Computed values

At the hybrid DFT (HSE06) level, a (001)-oriented Pd₄Ti surface (space group I4/m, tetragonal) (film thickness 5.8 Å) shows a theoretical band gap of 0.00 eV.

At the rVV10 level, a neutral hafnium antisite on the titanium site in Hf₂Te₆Ti (space group R3̄, rhombohedral) (supercell size: 36 atoms) shows a density of states within about 0.4 eV of the Fermi level of 0.400 states/eV per atom.

At the rMS-RPBEl level, Mo₆TaTi₂ (space group C2/m, monoclinic) shows a density of states within about 0.2 eV of the Fermi level of 0.854 states/eV per atom.

According to DFT (LDA), a (0001) film of Rh₂Sc₃ (around 11 angstroms thick, outermost scandium swapped out for lutetium) has a theoretical band gap of 0.00 eV.

According to OFR2, Au substituting for Zn in LaZnSi (space group P-6m2) (1 in 8) (remark: doubtful: it includes the strain energy of another functional's geometry) has a substitution energy of -0.54 eV.

According to DFT (r2SCAN), Cu₂LaSi₂Y (space group P3̄m1, trigonal) has an energy of formation of -0.72 eV/atom.

At the DFT-PBEsol level, a (010)-oriented InLiMgO₃ surface (space group Imm2, orthorhombic) (film thickness 6.4 Å) shows a surface energy of 0.91 J/m2.

According to vdW-DF-cx, the (10-10) surface of Zn3S2Te (space group P63mc) (10.3 Å film) (remark: doubtful: it includes the strain energy of another functional's geometry) has a surface energy of 0.76 J/m2.

According to DFT-PBEsol, Ge₂S₈SiSn (space group P2, monoclinic) (remark: doubtful) has a hole mass (harmonic mean over directions) of 1.315 m_e.

According to DFT-PBEsol, a (100)-oriented CoNiP₂Sr surface (space group I4̄m2, tetragonal) (film thickness 5.7 Å) has a density of states within about 0.2 eV of the Fermi level of 0.585 states/eV per atom and a largest spin moment on one atom of 0.000 μB.

According to DFT (r2SCAN), O₃Sr (space group Aea2, orthorhombic) has an elastic Debye temperature of 307.7 K.

At the mBEEF level, silver incorporated on the zirconium sublattice in zirconium germanate (space group C2/c, monoclinic) (1 in every 4 substituted) shows a net spin moment of the cell of 1 μB and a largest spin moment on one atom of 0.323 μB.

At the DFT-PBEsol level, the (010) surface of Mg2Pt3Al (space group Cmmm) (12.3 Å film) shows a density of states within about 0.2 eV of the Fermi level of 0.367 states/eV per atom.

According to r2SCAN+rVV10, a (110)-oriented Al₅CoRu₄ surface (space group P4/mmm, tetragonal) (film thickness 6.3 Å) has a density of states within about 0.2 eV of the Fermi level of 0.724 states/eV per atom, a spin polarisation near the Fermi level of -21.16 % and a largest spin moment on one atom of 1.401 μB.

According to DFT-PBEsol, a (001)-oriented NaO₂S surface (space group P2/c, monoclinic) (film thickness 14.4 Å) has a surface energy of 0.47 J/m2.

According to DFT (r2SCAN), a (112̄0)-oriented Hg₃S₂Se surface (space group P3m1, trigonal) (film thickness 4.2 Å) has a surface energy of 0.17 J/m2.

According to OFR2, Cu substituting for Zn in ZrAgZn2 (space group P4/mmm) (1 in 16) has a density of states within about 0.4 eV of the Fermi level of 0.574 states/eV per atom.

According to PET-OMat-S (machine-learned potential), Ag₃Cu₅Ti (space group Imm2, orthorhombic) (remark: doubtful: the cell and its end members may not have kept one structure) has an energy of mixing from TiCu8 and TiAg8 in the I4/mmm structure of 68.59 meV/atom.

According to DFT (LDA), the (100) surface of Ca2MoO5 (space group C2) (12.9 Å film) (remark: doubtful: it includes the strain energy of another functional's geometry) has a surface energy of 1.11 J/m2.

According to r2SCAN-L, AgCdGaTe₃ (space group Cm, monoclinic) has a theoretical gap between filled and empty levels of 0.195 eV.

According to DFT-PBEsol, a (001) film of Mg₂ZnZr₂ (thickness ≈ 10 Å, indices referred to the ordered cell, Hg substituted for the outermost Mg) has a mean distance to the nearest neighbour of 2.917 Å, a height between the outermost atoms of 7.678 Å and a distance from a replaced site to the nearest atom of the rest of the film of 2.992 Å.

According to PBEsol+DMFT, Cl₆CsInMn (space group P312, trigonal) has a largest lasting moment of a d shell in the paramagnet of 4.873 μB and a largest instantaneous moment of a d shell of 4.886 μB.

At the PET-OMat-S (machine-learned potential) level, Ni substituting for Pd in PdAl (space group P213) (1 in 16) shows a substitution energy of 0.71 eV.

According to DFT (LDA), a neutral zirconium vacancy in Ga₆MgZr (space group P4/mmm, tetragonal) (32-atom host supercell, chemical potentials taken from the elemental phases) (remark: doubtful: it includes the strain energy of another functional's geometry) has a defect formation energy of 2.60 eV.